First-principles data

crystal	symmetry	case	method	result
Ta5Si3N	#193	neutral missing Si atom (VSi), 36-atom cell, chemical potentials of the pure elements	r2SCAN	defect formation enthalpy ΔHf 2.77 eV
LaHBr2	#194	-	vdW-DF2	formation energy per atom -1.94 eV per atom